LAK on r2SCAN geometries gives GaAs:Zr (F-43m, N_Zr = 3.4×10²⁰ cm⁻³, 1.56% of Ga sites) (periodically repeated neutral dopants, lattice constants fixed at the undoped r2SCAN values, no SOC) (remark: not checked against measurements) a zirconium character of the conduction band edge of 0.0 % and a spin splitting at the bottom of the conduction band (E_minority − E_majority) of 0.002 eV.